Calculated properties

We ran PBEsol on HSE06 geometries on V_{O}–F_{O} in cubic Y₂O₃ in Ia-3, cubic (charge 0, spin 1/2, about C1 symmetry, nucleus: Y with 6 O at 2.24 to 2.36 Å, 3.76 Å from the atom with the most spin) (remark: hardly checked against measurements for such a metal; the orbital term is left out, and may be large; the isotropic part lacks core polarization) and found that its ⁸⁹Y isotropic hyperfine coupling constant is -10.6 MHz and its axial component b of the ⁸⁹Y hyperfine tensor (where A∥ = a + 2b) is -1.91 MHz.